First-principles data

orthorhombic GaLaPdY (Amm2) by MACE-MPA-0 (machine-learned potential) (remark: doubtful: it relaxed to a cell whose proportions differ from the given one's by over 8%) => volume 25.1 Å³/atom
orthorhombic ordered Sr<sub>0.25</sub>Ca<sub>0.75</sub>S (Cmmm) by r²SCAN+D3(BJ)-ATM => volume 23.9 Å³/atom